At the DFT (PBEsol) level, TeSe3O [P1] (+4.5% uniaxial strain along [010]) (remark: doubtful) shows a mean electron effective mass of 0.61 m_e.